Task: estimate the DFT-r2SCAN result for Co₄Si₄Zr₃ in Immm.
Answer: shear modulus 95 GPa and Young's modulus 240 GPa

Task: estimate the DFT (LDA) result for TlScHf2N2 in P63/mmc.
Answer: shear modulus 108 GPa and Young's modulus 269 GPa

Task: estimate the DFT-r2SCAN result for CoGa₂Rh in P4/mmm.
Answer: shear modulus 82 GPa and Young's modulus 216 GPa

Q: What does r2SCAN+rVV10 give for Br₃Sm in Cmcm?
A: The shear modulus is 15 GPa and the Young's modulus is 38 GPa.

Q: What does DFT-r2SCAN give for GePa in P6₃/mmc?
A: The shear modulus is 40 GPa and the Young's modulus is 105 GPa.

Task: estimate the DFT-r2SCAN result for ScCuSb in F-43m.
Answer: shear modulus 42 GPa and Young's modulus 110 GPa

Q: What does DFT-r2SCAN give for Al₁₅N₁₆Y in P-42m?
A: The shear modulus is 107 GPa and the Young's modulus is 273 GPa.

Q: What does DFT-r2SCAN give for LuO₃Rh in R3c?
A: The shear modulus is 57 GPa and the Young's modulus is 155 GPa.

Task: estimate the DFT-r2SCAN result for N₃SiTi₄ in P6₃/mmc.
Answer: shear modulus 149 GPa and Young's modulus 368 GPa

Q: What does DFT-r2SCAN give for O₄TiV₂ in P1?
A: The shear modulus is 80 GPa and the Young's modulus is 207 GPa.

Q: What does r2SCAN+rVV10 give for NaSr6Ni8Ir2Zn3Si2 in P-3m1?
A: The shear modulus is 20 GPa and the Young's modulus is 53 GPa.

Task: estimate the r2SCAN+rVV10 result for Ge₅KP₇ in P2/m.
Answer: shear modulus 19 GPa and Young's modulus 47 GPa

Task: estimate the DFT-r2SCAN result for Ba₉O₂₄Sc₂Si₆ in R-3.
Answer: shear modulus 52 GPa and Young's modulus 132 GPa

Task: estimate the r2SCAN+rVV10 result for Cu4ZnGa2GeS8 in P-42m.
Answer: shear modulus 38 GPa and Young's modulus 99 GPa

Q: What does DFT-PBEsol give for BeNi₂V in P6₃/mmc?
A: The shear modulus is 67 GPa and the Young's modulus is 182 GPa.

Q: What does DFT-r2SCAN give for O₄OsSb in C2/c?
A: The shear modulus is 82 GPa and the Young's modulus is 198 GPa.